Compound & Space group & Theory & Result \\
\hline
Li$_{3}$Mn$_{2}$Se$_{6}$U & C2/m & DFT-r2SCAN & effective valence band density of states (300 K) 3e+19 cm^-3; separation of the two highest valence bands in the VBM spin channel 0.10 eV; energy separation between the spin-up and spin-down valence-band maxima 1.11 eV \\
Br$_{2}$I$_{4}$K$_{2}$V & C2/m & r²SCAN+U+rVV10 & effective valence band density of states (300 K) 3.6e+19 cm^-3; separation of the two highest valence bands in the VBM spin channel 0.14 eV; energy separation between the spin-up and spin-down valence-band maxima 0.01 eV \\
Cl$_{7}$KMo$_{2}$O$_{2}$ & C2/c & r²SCAN+U+rVV10 & effective valence band density of states (300 K) 5.1e+20 cm^-3; separation of the two highest valence bands in the VBM spin channel 0.00 eV; energy separation between the spin-up and spin-down valence-band maxima 0.47 eV \\
monoclinic BaIrO3 & C2/m & DFT-HSE06 & effective valence band density of states (300 K) 3.1e+20 cm^-3 \\
MgMn$_{3}$NiO$_{8}$ & R$\bar{3}$m & r²SCAN+U & effective valence band density of states (300 K) 2e+20 cm^-3; separation of the two highest valence bands in the VBM spin channel 0.44 eV; energy separation between the spin-up and spin-down valence-band maxima 0.29 eV \\
Rb3Ca2CuCl9 & C2/m & r²SCAN+rVV10 & effective valence band density of states (300 K) 2.8e+20 cm^-3; separation of the two highest valence bands in the VBM spin channel 0.70 eV; energy separation between the spin-up and spin-down valence-band maxima 0.39 eV \\
C$_{20}$H$_{18}$CoN$_{6}$O$_{10}$ & P$\bar{1}$ & r²SCAN+rVV10 & effective valence band density of states (300 K) 6.6e+20 cm^-3; separation of the two highest valence bands in the VBM spin channel 0.00 eV; energy separation between the spin-up and spin-down valence-band maxima 0.55 eV \\
Li6FeO4 & P42/nmc & r²SCAN+U & effective valence band density of states (300 K) 3.9e+20 cm^-3; separation of the two highest valence bands in the VBM spin channel 0.00 eV; energy separation between the spin-up and spin-down valence-band maxima 1.39 eV \\
MnO$_{8}$Ta$_{2}$Zn & C2 & r²SCAN+U & effective valence band density of states (300 K) 2.9e+20 cm^-3; separation of the two highest valence bands in the VBM spin channel 0.01 eV; energy separation between the spin-up and spin-down valence-band maxima 0.09 eV \\
BiCm$_{3}$Sn$_{4}$O$_{14}$ & R$\bar{3}$m & DFT-r2SCAN & effective valence band density of states (300 K) 1.2e+20 cm^-3; separation of the two highest valence bands in the VBM spin channel 0.00 eV; energy separation between the spin-up and spin-down valence-band maxima 0.14 eV \\
AgCm2Cl8 & C2/m & r²SCAN+rVV10 & effective valence band density of states (300 K) 2.8e+20 cm^-3; separation of the two highest valence bands in the VBM spin channel 0.49 eV; energy separation between the spin-up and spin-down valence-band maxima 0.30 eV \\
KYPaS4 & Imma & r²SCAN+rVV10 & effective valence band density of states (300 K) 5.7e+20 cm^-3; separation of the two highest valence bands in the VBM spin channel 0.00 eV; energy separation between the spin-up and spin-down valence-band maxima 2.14 eV \\
AmGeKS$_{4}$ & P2$_{1}$ & r²SCAN+rVV10 & effective valence band density of states (300 K) 3.8e+20 cm^-3; separation of the two highest valence bands in the VBM spin channel 0.00 eV; energy separation between the spin-up and spin-down valence-band maxima 0.58 eV \\
CrNaSe$_{2}$ & R$\bar{3}$m & DFT-r2SCAN & effective valence band density of states (300 K) 9.7e+19 cm^-3; separation of the two highest valence bands in the VBM spin channel 0.00 eV; energy separation between the spin-up and spin-down valence-band maxima 0.10 eV \\
BaCoNpO$_{5}$ & C2/c & r²SCAN+U & effective valence band density of states (300 K) 4.4e+19 cm^-3; separation of the two highest valence bands in the VBM spin channel 0.24 eV; energy separation between the spin-up and spin-down valence-band maxima 0.24 eV \\
VOF2 & P1 & r²SCAN+U & effective valence band density of states (300 K) 4.5e+20 cm^-3; separation of the two highest valence bands in the VBM spin channel 0.03 eV; energy separation between the spin-up and spin-down valence-band maxima 1.60 eV \\